{"formula": "CF3COOH on unpassivated TiN(100)", "case": "0.86 intact molecules per nm²", "xc": "r²SCAN+rVV10", "remark": "at best metastable, as a reacted form is lower in r2SCAN+rVV10", "d_min(F_ads-Ti_surf) [Å]": 2.50, "d_min(O_ads-Ti_surf) [Å]": 2.03, "d_min(C_ads-N_surf) [Å]": 1.46, "largest adsorption-induced change in C-O bond length [Å]": 0.180, "largest adsorption-induced change in C-F bond length [Å]": 0.041, "maximum change in C–C bond length upon adsorption [Å]": -0.006}